{"compound": "clean (-111)-oriented monoclinic HfO2 surface", "system": "surface O atom (bonded to 2 Hf, and to C of the adsorbate; level with the adsorbate-free surface's top heavy atom) beside intact adsorbed acetic acid, coverage = 0.76/nm2", "method": "PBEsol ΔSCF on r²SCAN+rVV10 geometries", "remark": "its lab check passed, but had no case like this; at best metastable, as a reacted form is lower", "oxygen 1s ionisation energy referred to the adsorbate-free surface's vacuum level after calibration against a single measured line [eV]": 536.72, "O 1s CLS relative to the substrate component [eV]": 1.07}